DFT results

compound & case & functional & remark & κL at 200 K [W m-1 K-1] & κL at 400 K [W m-1 K-1] & κL at 600 K [W m-1 K-1] \\
\hline
c-In2O3 & interstitial phosphorus, q = +5, defect density 1×10²⁰ cm⁻³, without phonon-carrier scattering & PBEsol (partly with r2SCAN force constants) + T-matrix and Boltzmann transport & the same calculation in r2SCAN missed its lab check on dopants that give free carriers; the defect's scattering is probably a little low; rough, as an atom is too loosely held to be harmonic & 5.01 & 3.80 & 3.18 \\